Computed values

Task: estimate the RPBE//r2SCAN+rVV10 result for the reaction N-H* + Hf(NMe2)4 → N-Hf(NMe2)3* + HNMe2 (first ligand exchange) on amorphous Si3N4 with 4.3 NH2 and 4.3 NH per nm² (surface supercell of 1.16 nm²) (remark: not checked against measurements; a more strongly bound state lies off this path; one patch of a glass that a learned potential made).
Answer: binding energy before reaction (negative if bound) 1.04 eV